Co8Ge4Li3Zn (#139) by BEEF-vdW (remark: doubtful: it includes the strain energy of another functional's geometry) → enthalpy of mixing ΔH_mix from the P4/mmm end members Co2ZnGe and Co2LiGe -25.59 meV/atom